Simulation summary

Formula & Space group & System & Functional & Result \\
\hline
Rb3Bi2I6Br3 & P-3m1 & (10-12) surface & r2SCAN+rVV10 & surface energy 0.2 J m⁻² \\
rubidium ruthenate & Pnma, No. 62 & - & r2SCAN & calculated band gap E$_g$ 1.4 eV \\